DFT results

According to hybrid DFT (HSE06), V substituting for Gd (site 2 of 2) in Gd2O3 [Ia-3] (1 in 16) has a calculated E$_{LUMO}$ − E$_{HOMO}$ of 3.594 eV, a total spin magnetic moment of the cell of 107 μ_B and a maximum site-projected spin moment of 6.868 μ_B.
At the HISS level, a Cr atom occupying a Cu lattice site ($\mathrm{Cr_{Cu}}$) in tetragonal AgCu$_2$BiF$_8$ [I422, tetragonal] (1 in 4) shows a calculated E$_{LUMO}$ − E$_{HOMO}$ of 3.112 eV, a total spin magnetic moment of the cell of 7 μ_B and a maximum site-projected spin moment of 3.286 μ_B.
According to hybrid DFT (HSE06), a neutral P vacancy ($\mathrm{V_{P}}$) in monoclinic Cd$_2$Sn$_2$PSb$_3$ [C2, monoclinic] (32-atom cell) has a calculated E$_{LUMO}$ − E$_{HOMO}$ of 0.000 eV.
According to DFT (PBEsol), a Pt atom occupying an Ir lattice site ($\mathrm{Pt_{Ir}}$) in tetragonal IrAl$_3$ [P4$_2$/mnm, tetragonal] (1 in 8) has a calculated E$_{LUMO}$ − E$_{HOMO}$ of 0.000 eV.
At the hybrid DFT (HSE06) level, a Sb atom occupying a Te lattice site ($\mathrm{Sb_{Te}}$) (next to 5 Ge and 1 Sn) in monoclinic Sn$_3$Ge$_3$S$_2$Te$_4$ [Cm, monoclinic] (25% Sb) shows a calculated E$_{LUMO}$ − E$_{HOMO}$ of 0.000 eV.
At the hybrid DFT (HSE06) level, a Cl atom occupying a Te lattice site ($\mathrm{Cl_{Te}}$) (site 2 of 6) in trigonal Be$_3$CdZn$_2$Te$_6$ [P3m1, trigonal] (1 in 24) shows a calculated E$_{LUMO}$ − E$_{HOMO}$ of 0.000 eV.
According to hybrid DFT (HSE06), a Ge atom occupying a S lattice site ($\mathrm{Ge_{S}}$) (site 1 of 3) in 6H-ZnS (1 in 24) has a calculated E$_{LUMO}$ − E$_{HOMO}$ of 0.000 eV.
According to r2SCAN+D3(BJ), monoclinic ordered ZrSe$_{1.5}$Te$_{0.5}$ [C2/m, monoclinic] has a calculated E$_{LUMO}$ − E$_{HOMO}$ of 0.112 eV.
According to hybrid DFT (HSE06), a Sn atom occupying a Zn lattice site ($\mathrm{Sn_{Zn}}$) in stannite Cu$_2$ZnSiTe$_4$ [I$\bar{4}$2m, tetragonal] (1 in 4) has a calculated E$_{LUMO}$ − E$_{HOMO}$ of 0.000 eV and a maximum site-projected spin moment of 0.000 μ_B.
According to OFR2, an As atom occupying a N lattice site ($\mathrm{As_{N}}$) (next to 2 Si and 2 Sn) in rhombohedral Sn$_3$GeSi$_2$N$_8$ [R3m, rhombohedral] (1 in 16) has a calculated E$_{LUMO}$ − E$_{HOMO}$ of 0.000 eV.
According to DD-r2SCANH, Te substituting for Cl (site 1 of 2) in Rb4Cl3Br [I4/mmm] (1 in 15) has a calculated E$_{LUMO}$ − E$_{HOMO}$ of 3.700 eV and a total spin magnetic moment of the cell of 1 μ_B.
According to DFT (r2SCAN), a neutral Ge vacancy (site 7 of 11) in SnGe11Si4 [P1] (32-atom cell) has a calculated E$_{LUMO}$ − E$_{HOMO}$ of 0.000 eV.
At the vdW-DF3-opt2 level, a neutral Hf interstitial in HfZrSn2S8 [I-4m2] (24-atom cell) shows a calculated E$_{LUMO}$ − E$_{HOMO}$ of 0.182 eV.
According to hybrid DFT (HSE06), a Pb atom occupying a Cu lattice site ($\mathrm{Pb_{Cu}}$) in delafossite CuAlO$_2$ [R$\bar{3}$m, rhombohedral] (11.1% Pb) has a calculated E$_{LUMO}$ − E$_{HOMO}$ of 0.000 eV.
According to BLYP, a neutral Sb vacancy ($\mathrm{V_{Sb}}$) (site 2 of 2) in monoclinic Sn$_2$Sb$_2$Te$_5$ [Cm, monoclinic] (36-atom cell) has a calculated E$_{LUMO}$ − E$_{HOMO}$ of 0.000 eV.
According to hybrid DFT (HSE06), a neutral vacancy on the Sn sublattice in monoclinic Ga1 Mg1 N3 Sn1 [Cc, No. 9] (36-atom simulation cell) has a calculated E$_{LUMO}$ − E$_{HOMO}$ of 1.085 eV, a total spin magnetic moment of the cell of 4 μ_B and a maximum site-projected spin moment of 0.697 μ_B.